Computed values

Within revPBE, orthorhombic Ba₂SnPbHf₄O₁₂ (Pmm2, #25) (remark: doubtful: it includes the strain energy of another functional's geometry) is found to have a formation energy of -2.80 eV per atom.
Within MACE-MPA-0 (machine-learned potential), triclinic ordered MgH₂Mo₀.₅W₀.₅O₅ (P1, #1) is found to have a bulk modulus of 53 GPa.
Within r2SCAN, orthorhombic SnSSe(110) (Imma, #74) (8.0 Å thick layer) is found to have a surface energy of 0.33 J/m².
Within r²SCAN+D3(BJ), a sheet of Ga2SeS (P3m1) (3 layers) (remark: doubtful) is found to have an electron affinity of 3.68 eV.
Within PBEsol, the (100) surface of Ni2Si (Pnma) (4.9 Å film) is found to have a mean distance to the nearest neighbour of 2.285 Å, a distance between the film's outermost nuclei of 4.014 Å and a shortest distance between two atoms of 2.237 Å.
Within rev-vdW-DF2, a two-dimensional crystal of CdI2-type platinum dioxide (1L nanosheet) is found to have a cleavage energy of 0.37 J/m².
Within MACE-MPA-0 (machine-learned potential), Hf3ZrO8 (P1) is found to have a transverse speed of sound in a polycrystal of 3.310 km/s and an elastic Debye temperature of 488.4 K.
Hf_Ti in orthorhombic titanium monosilicide (Cmmm, #65) (substitution level 1/16) was studied in PBEsol, where its lattice constant a equals 3.626 Å, its lattice constant b equals 4.162 Å, its lattice constant c equals 3.793 Å, its mean distance from the doped site to its 12 nearest neighbours equals 2.790 Å and its change in volume per atom equals 1.369 %.
Within LDA, the (11-20) surface of MgAl (R-3m) (9.1 Å film) is found to have a work function of 3.70 eV.
The (0001) surface of ScHf3 (P63/mmc) (10.1 Å film) was studied in PET-OMAD-S (machine-learned potential), where its surface energy equals 1.54 J/m².
Within PBE, rhombohedral ordered Ga₀.₅Al₀.₅As₀.₇₅Sb₀.₂₅ (R3m, #160) is found to have a volume of 25.3 Å³ per atom.
monoclinic ordered Ta₀.₅Nb₀.₅P (Cm, #8) was studied in PBE, where its lattice constant a equals 11.89 Å, its lattice constant b equals 3.340 Å, its lattice constant c equals 13.36 Å and its β of the conventional cell equals 106.3 °.